Calculated properties

At the transition-state theory on r2SCAN+rVV10 level, one NH3 molecule in amorphous SiO2 of ordinary density, built by bond switching (at one cell's bottleneck, in a ring of 8 Si and 8 O atoms, centred 1.9 Å from the nearest atom of the undisturbed glass, closest contact N to Si 2.04 Å) (remark: not checked against measurements; the glass is a bond-switching model; may hold only below about 10^1 Pa; uncertain by an order of magnitude or more; a real film may be far more permeable) shows a log10 of the permeability in mol/(m s Pa) (that cell's, dilute gas, 25 °C) of -25.0.

At the transition-state theory on r2SCAN+rVV10 level, one Xe atom in organosilicate glass (SiCOH) with CH3/Si = 1/3 (Si<sub>30</sub>C<sub>10</sub>O<sub>55</sub>H<sub>30</sub> model) (diffusion bottleneck in a single cell, its center 1.43 Å from the closest atom of the guest-free glass, closest contact d(Xe–H) = 2.93 Å) (remark: not checked against measurements; the glass is a bond-switching model; the top is approximate, as no saddle converged; uncertain by an order of magnitude or more; a real film may be far more permeable) shows a log10 of the permeability in mol/(m s Pa) (that cell's, dilute gas, 25 °C) of -17.2, a log10 of the permeability in mol/(m s Pa) (that cell's, dilute gas, 200 °C) of -16.0 and a log10 of the permeability in mol/(m s Pa) (that cell's, dilute gas, 400 °C) of -15.3.

At the transition-state theory on r2SCAN+rVV10 level, one triplet O2 molecule in a-HfSiO<sub>4</sub> (at the diffusion bottleneck of one model cell, within a ring of 2 hafnium, 6 silicon and 8 oxygen atoms, centred 1.45 Å from the nearest atom of the undistorted glass, with a closest contact of 2.42 Å between O and O) (remark: not checked against measurements; a learned potential made the glass; bonds of the glass change; the search can miss sites where the gas takes an electron or reacts; uncertain by an order of magnitude or more; a real film may be far more permeable) shows a log10 of the permeability in mol/(m s Pa) (that cell's, dilute gas, 25 °C) of -28.3, a log10 of the permeability in mol/(m s Pa) (that cell's, dilute gas, 200 °C) of -23.4, a log10 of the permeability in mol/(m s Pa) (that cell's, dilute gas, 400 °C) of -20.8 and a log10 of the permeability in mol/(m s Pa) (that cell's, dilute gas, 900 °C) of -18.1.

At the transition-state theory on r2SCAN+rVV10 level, one Ne atom in hydrogenated amorphous silicon carbide (a-SiC:H, 42 at.% H, Si<sub>40</sub>C<sub>44</sub>H<sub>60</sub> cell) (at the bottleneck found in one amorphous cell, encircled by 11 Si and 11 C atoms, centered 1.62 Å from the closest unperturbed network atom, Ne and H making the closest contact at 2.01 Å) (remark: not checked against measurements; the glass is a bond-switching model; uncertain by an order of magnitude or more; a real film may be far more permeable) shows a log10 of the permeability in mol/(m s Pa) (that cell's, dilute gas, 25 °C) of -28.8, a log10 of the permeability in mol/(m s Pa) (that cell's, dilute gas, 200 °C) of -23.3 and a log10 of the permeability in mol/(m s Pa) (that cell's, dilute gas, 400 °C) of -20.4.

According to transition-state theory on r2SCAN on r2SCAN+rVV10 geometries, one Ar atom in a-AlN (remark: not checked against measurements; a learned potential made the glass; uncertain by an order of magnitude or more; a real film may be far more permeable; in some cells a lower path may be missing, or one of the path's saddles is unconfirmed, so the barrier may be too low) has a log10 of the permeability in mol/(m s Pa) (dilute gas, 25 °C, median over 5 cells) of -143.3, a log10 of the permeability in mol/(m s Pa) (dilute gas, 200 °C, median over 5 cells) of -95.6 and a log10 of the permeability in mol/(m s Pa) (dilute gas, 400 °C, median over 5 cells) of -71.5.

According to transition-state theory on r2SCAN on r2SCAN+rVV10 geometries, one Kr atom in amorphous SiOC (9 at.% C, no H, modeled as Si<sub>42</sub>C<sub>10</sub>O<sub>64</sub>) (remark: not checked against measurements; the glass is a bond-switching model; uncertain by an order of magnitude or more; a real film may be far more permeable) has a log10 of the permeability in mol/(m s Pa) (dilute gas, 200 °C, median over 5 cells) of -31.9, a log10 of the permeability in mol/(m s Pa) (dilute gas, 400 °C, median over 5 cells) of -26.7 and a log10 of the permeability in mol/(m s Pa) (dilute gas, 900 °C, median over 5 cells) of -21.3.

At the transition-state theory on PBE0-D3(BJ) on r2SCAN+rVV10 geometries level, one Cl2 molecule in a-SiOCN containing 11 at.% H (Si<sub>40</sub>O<sub>40</sub>N<sub>18</sub>C<sub>10</sub>H<sub>14</sub> cell) (remark: not checked against measurements; the glass is a bond-switching model; for the intact gas, which may also react with the glass; may be too low, as a cell with no path isn't counted; uncertain by an order of magnitude or more; a real film may be far more permeable) shows a log10 of the permeability in mol/(m s Pa) (dilute gas, 200 °C, median over 2 cells) of -20.8 and a log10 of the permeability in mol/(m s Pa) (dilute gas, 400 °C, median over 2 cells) of -19.3.

At the transition-state theory on r2SCAN+rVV10 level, one triplet O2 molecule in organosilicate glass (SiCOH) with two methyl groups to three Si (modelled as Si27C18O45H54) (at one cell's bottleneck, centred 1.84 Å from the nearest atom of the undisturbed glass, closest contact O to H 2.23 Å) (remark: not checked against measurements; the glass is a bond-switching model; the search can miss sites where the gas takes an electron or reacts; uncertain by an order of magnitude or more; a real film may be far more permeable) shows a log10 of the permeability in mol/(m s Pa) (that cell's, dilute gas, 25 °C) of -21.2, a log10 of the permeability in mol/(m s Pa) (that cell's, dilute gas, 200 °C) of -18.8 and a log10 of the permeability in mol/(m s Pa) (that cell's, dilute gas, 400 °C) of -17.6.

At the transition-state theory on PBE0-D3(BJ) on r2SCAN+rVV10 geometries level, one Ne atom in hydrogenated amorphous carbon (a-C:H, 36 at.% H, C<sub>96</sub>H<sub>54</sub> cell) (remark: not checked against measurements; the glass is a bond-switching model; uncertain by an order of magnitude or more; a real film may be far more permeable) shows a log10 of the permeability in mol/(m s Pa) (dilute gas, 25 °C, median over 5 cells) of -28.9, a log10 of the permeability in mol/(m s Pa) (dilute gas, 200 °C, median over 5 cells) of -23.2 and a log10 of the permeability in mol/(m s Pa) (dilute gas, 400 °C, median over 5 cells) of -20.4.

According to transition-state theory on r2SCAN+rVV10, one Xe atom in amorphous Si4O5N2 (at one cell's bottleneck, in a ring of 6 Si, 1 N and 5 O atoms, centred 1.95 Å from the nearest atom of the undisturbed glass, closest contact Xe to O 2.69 Å) (remark: not checked against measurements; a learned potential made the glass; uncertain by an order of magnitude or more; a real film may be far more permeable) has a log10 of the permeability in mol/(m s Pa) (that cell's, dilute gas, 25 °C) of -92.1, a log10 of the permeability in mol/(m s Pa) (that cell's, dilute gas, 200 °C) of -63.4, a log10 of the permeability in mol/(m s Pa) (that cell's, dilute gas, 400 °C) of -48.8 and a log10 of the permeability in mol/(m s Pa) (that cell's, dilute gas, 900 °C) of -34.1.

According to transition-state theory on r2SCAN+rVV10, one H2O molecule in amorphous organosilicate dielectric (SiCOH) containing one -CH3 group per silicon atom (simulated as Si<sub>22</sub>C<sub>22</sub>O<sub>33</sub>H<sub>66</sub>) (diffusion bottleneck in a single cell, its center 1.41 Å from the closest atom of the guest-free glass, closest contact d(H–O) = 2.10 Å) (remark: not checked against measurements; the glass is a bond-switching model; may hold only below about 10^4 Pa; uncertain by an order of magnitude or more; a real film may be far more permeable) has a log10 of the permeability in mol/(m s Pa) (that cell's, dilute gas, 25 °C) of -16.6.

According to transition-state theory on PBE0-D3(BJ) on r2SCAN+rVV10 geometries, one H2O molecule in a-SiCN:H with 39 at.% H (modeled as Si<sub>36</sub>N<sub>22</sub>C<sub>28</sub>H<sub>54</sub>) (remark: not checked against measurements; the glass is a bond-switching model; for the intact gas, which may also react with the glass; uncertain by an order of magnitude or more; a real film may be far more permeable) has a log10 of the permeability in mol/(m s Pa) (dilute gas, 200 °C, median over 5 cells) of -15.9 and a log10 of the permeability in mol/(m s Pa) (dilute gas, 400 °C, median over 5 cells) of -15.6.

At the transition-state theory on r2SCAN+rVV10 level, one Ar atom in a-Al<sub>2</sub>SiO<sub>5</sub> (at the bottleneck of one simulation cell, within a ring of 3 Al, 3 Si and 6 O, centered 1.62 Å from the nearest atom of the unperturbed glass, shortest contact Ar···O 2.43 Å) (remark: not checked against measurements; a learned potential made the glass; bonds of the glass change; uncertain by an order of magnitude or more; a real film may be far more permeable) shows a log10 of the permeability in mol/(m s Pa) (that cell's, dilute gas, 25 °C) of -64.2, a log10 of the permeability in mol/(m s Pa) (that cell's, dilute gas, 200 °C) of -45.8, a log10 of the permeability in mol/(m s Pa) (that cell's, dilute gas, 400 °C) of -36.5 and a log10 of the permeability in mol/(m s Pa) (that cell's, dilute gas, 900 °C) of -27.0.

According to transition-state theory on r2SCAN+rVV10, one Ne atom in hydrogenated amorphous silicon nitride (SiN:H) with 20% H (modelled as Si44N62H26) (at one cell's bottleneck, in a ring of 6 Si and 6 N atoms, centred 1.66 Å from the nearest atom of the undisturbed glass, closest contact Ne to H 1.96 Å) (remark: not checked against measurements; the glass is a bond-switching model; uncertain by an order of magnitude or more; a real film may be far more permeable) has a log10 of the permeability in mol/(m s Pa) (that cell's, dilute gas, 25 °C) of -43.4, a log10 of the permeability in mol/(m s Pa) (that cell's, dilute gas, 200 °C) of -32.5 and a log10 of the permeability in mol/(m s Pa) (that cell's, dilute gas, 400 °C) of -26.9.

At the transition-state theory on r2SCAN+rVV10 level, one Ne atom in a-ZrO<sub>2</sub> (at the migration bottleneck of one glass model, inside a ring with 4 Zr and 4 O members, centred 0.75 Å from the nearest atom before gas insertion, tightest contact 2.28 Å from guest Ne to host O) (remark: not checked against measurements; a learned potential made the glass; bonds of the glass change; uncertain by an order of magnitude or more; a real film may be far more permeable) shows a log10 of the permeability in mol/(m s Pa) (that cell's, dilute gas, 25 °C) of -61.8, a log10 of the permeability in mol/(m s Pa) (that cell's, dilute gas, 200 °C) of -44.2 and a log10 of the permeability in mol/(m s Pa) (that cell's, dilute gas, 400 °C) of -35.2.

At the transition-state theory on PBE0-D3(BJ) on r2SCAN+rVV10 geometries level, one H2O molecule in amorphous SiO2 with one OH group to six Si (modelled as Si36O75H6) (remark: not checked against measurements; the glass is a bond-switching model; uncertain by an order of magnitude or more; a real film may be far more permeable; in some cells a lower path may be missing) shows a log10 of the permeability in mol/(m s Pa) (dilute gas, 200 °C, median over 5 cells) of -18.8 and a log10 of the permeability in mol/(m s Pa) (dilute gas, 400 °C, median over 5 cells) of -17.8.